Computed values

crystal, space group, system, theory, minimum F–Ge interatomic distance in charge state +1 [Å], minimum F–Ge interatomic distance in charge state -1 [Å]
triclinic Ge₄Se₃S, P1̄, "Fᵢ defect, atomically ordered alloy", DD-RSH-CAM, 1.72, 2.17
cristobalite-like germanium(IV) selenide, I4̄2d, Fᵢ defect, hybrid DFT (HSE06), 1.79, 1.85